Simulation summary

1. cubic perovskite strontium titanium trioxide, Sr-site vanadium: DD-RSH-CAM (remark: less sure for a partly filled d or f shell; this method missed its lab check) (2+/3+) triple donor level above the valence band 1.49 eV, (2+/3+) triple donor level below the conduction band 2.78 eV, (1+/2+) double donor level above the valence band 1.80 eV, (1+/2+) double donor level below the conduction band 2.47 eV, (0/1+) donor level above the valence band 3.18 eV, donor ionization energy (0/1+) 1.08 eV